Simulation summary

We ran r2SCAN on the ZnNi$_3$Ta$_2$(10$\bar{1}$0) surface (space group P6$_3$/mmc) (12.6 Å film) and found that its mean nearest-neighbour (NN) spacing is 2.468 angstrom, its z$_{max}$ − z$_{min}$ of the slab's atomic positions is 11.26 angstrom and its shortest nearest-neighbor distance is 2.279 angstrom.
When a (10$\bar{1}$0) surface slab of Cu$_3$Ca$_2$ (about 11 Å thick, with Eu for the outermost Ca) is calculated with PBEsol, the mean nearest-neighbour (NN) spacing is 2.567 angstrom, the geometric thickness (center to center of the outermost atoms) is 9.215 angstrom and the substituent–host nearest-neighbor distance in the film is 2.867 angstrom.
We ran r2SCAN on the (11-20) surface of Ti2CSb (space group R-3m) (9.6 Å film) and found that its mean nearest-neighbour (NN) spacing is 2.293 angstrom, its z$_{max}$ − z$_{min}$ of the slab's atomic positions is 8.764 angstrom and its shortest nearest-neighbor distance is 2.030 angstrom.
We ran r2SCAN on the (110) surface of Ba2Zn (space group I4/mmm) (11.5 Å film) and found that its mean nearest-neighbour (NN) spacing is 3.367 angstrom, its z$_{max}$ − z$_{min}$ of the slab's atomic positions is 8.790 angstrom and its shortest nearest-neighbor distance is 3.357 angstrom.